r2SCAN run on MnOsP (No. 174) finished: largest atomic moment = 3.61 μB, magnetisation = 0.00 T, size of the spin polarisation at Fermi level = 0.0 %, lead of parallel spins over the best other order = -28 meV per magnetic atom
HSE06 run on RbSnBr2F (Cm) finished: calculated band gap = 2.63 eV
r2SCAN run on Tl2CuNiCl6 (No. 123) finished: net moment = 0.02 μB per atom
r2SCAN run on K2WO4 (No. 164) finished: net moment = 0.00 μB per atom
r2SCAN+U run on Ac2Ni2O5 (P4/mmm) finished: volume = 13.5 Å³ per atom
PBE run on eskolaite (Cr2O3) finished: net moment = 0.00 μB per atom
r2SCAN run on RbNp2O6 (No. 11) finished: energy of formation = -3.00 eV per atom
r2SCAN+U run on Sr2CrO4 (No. 139) finished: density = 5.31 g/cm³, energy above competing phases = -16 meV/atom
r2SCAN run on La2Os2Rh3B4 (No. 69) finished: volume = 14.4 Å³ per atom
r2SCAN run on DyFeGe2 (No. 11) (remark: 4f moments left out) finished: net moment = 0.00 μB per atom
r2SCAN run on Ba2WO5 (I4mm) finished: density = 6.00 g/cm³, energy above competing phases = 121 meV/atom, cohesive energy = 6.11 eV/atom
r2SCAN run on Cs2GeSi (C2/c), no spin finished: density = 3.77 g/cm³, cohesive energy = 2.71 eV/atom